Computed values

GGA-PBEsol run on zinc-blende ZnSe finished: birefringence (ne − no) = 0.000
GGA-PBEsol run on KNa7Se4 [#215] finished: birefringence (ne − no) = 0.000
r²SCAN run on KInMo2O8 [P-3m1] (remark: doubtful: two programs disagree under PBEsol) finished: birefringence (ne − no) = -0.057
GGA-PBEsol run on BeCd3Se4 [#215] finished: birefringence (ne − no) = 0.000
GGA-PBEsol run on Hf3TiRh4As4 [P-43m] finished: birefringence (ne − no) = 0.000
r²SCAN run on Cs2AgRhCl6 [#225], on the lattice of Cs2KRhCl6 finished: birefringence (ne − no) = 0.000
GGA-PBEsol run on Mg6Te5S [P31m] finished: birefringence (ne − no) = 0.032
GGA-PBEsol run on CsAgF6 [R-3m], at 1.5 GPa (remark: doubtful: two programs disagree under PBEsol) finished: birefringence (ne − no) = -0.055
GGA-PBEsol run on LaScO2S [#99] finished: birefringence (ne − no) = -0.041
LDA run on Sr2SiGeO6 [Fm-3m] finished: birefringence (ne − no) = 0.000